First-principles data

Ga₃Al₂N₂P₃ (space group I4̄m2)
functional: r²SCAN+D3(BJ)
mean atomic volume: 15.9 Å^3/atom

CaLaGeSn (space group C2)
functional: r²SCAN
mean atomic volume: 28.6 Å^3/atom